Computed values

- Fe5IrSi2 (No. 115): r²SCAN average Bader volume of Fe 10.4 Å3, average Bader volume of Ir 18.2 Å3, average Bader volume of Si 11.4 Å3
- Zn2(PO4)(OH) (Pnnm): r²SCAN average Bader volume of Zn 9.4 Å3, average Bader volume of H 2.8 Å3, average Bader volume of P 2.8 Å3, average Bader volume of O 14.3 Å3
- Ba4SbP2 (No. 122): r²SCAN+rVV10 average Bader volume of Ba 29.0 Å3, average Bader volume of Sb 49.9 Å3, average Bader volume of P 41.1 Å3
- Sc3Ni2 (No. 148): r²SCAN average Bader volume of Sc 13.3 Å3, average Bader volume of Ni 25.0 Å3
- C14H14BrNO3 (No. 2): r²SCAN+rVV10 average Bader volume of C 8.8 Å3, average Bader volume of H 6.3 Å3, average Bader volume of O 16.4 Å3, average Bader volume of N 13.2 Å3, average Bader volume of Br 37.8 Å3
- Sr2InSbO6 (No. 12): r²SCAN average Bader volume of Sr 16.3 Å3, average Bader volume of In 11.0 Å3, average Bader volume of Sb 8.7 Å3, average Bader volume of O 13.6 Å3
- Sr2CuAu4Al3 (No. 115): r²SCAN average Bader volume of Sr 18.7 Å3, average Bader volume of Cu 15.8 Å3, average Bader volume of Au 31.9 Å3, average Bader volume of Al 9.9 Å3
- TaCl4 (No. 12): r²SCAN+rVV10 average Bader volume of Ta 11.9 Å3, average Bader volume of Cl 27.3 Å3
- CrGeOS (No. 38): r²SCAN+rVV10 average Bader volume of Cr 9.3 Å3, average Bader volume of Ge 21.8 Å3, average Bader volume of O 12.5 Å3, average Bader volume of S 20.8 Å3
- Ca6GaAl (No. 139): r²SCAN average Bader volume of Ca 28.4 Å3, average Bader volume of Ga 48.2 Å3, average Bader volume of Al 51.3 Å3
- Au2P2S6 (No. 12): r²SCAN+rVV10 average Bader volume of Au 20.1 Å3, average Bader volume of P 10.7 Å3, average Bader volume of S 25.9 Å3
- Bi6WO12 (No. 148): r²SCAN average Bader volume of Bi 19.1 Å3, average Bader volume of W 8.8 Å3, average Bader volume of O 14.3 Å3
- GdIrSi (No. 62): r²SCAN average Bader volume of Gd 16.2 Å3, average Bader volume of Ir 23.5 Å3, average Bader volume of Si 14.8 Å3
- Sr2NiCuGa2 (No. 72): r²SCAN average Bader volume of Sr 22.9 Å3, average Bader volume of Ni 17.3 Å3, average Bader volume of Cu 17.5 Å3, average Bader volume of Ga 29.5 Å3
- CdIn2Te3Se (No. 1): r²SCAN+rVV10 average Bader volume of Cd 23.8 Å3, average Bader volume of In 23.7 Å3, average Bader volume of Te 42.8 Å3, average Bader volume of Se 35.9 Å3
- Ta2Co3P (P63/mmc): r²SCAN average Bader volume of Ta 13.2 Å3, average Bader volume of Co 11.1 Å3, average Bader volume of P 13.6 Å3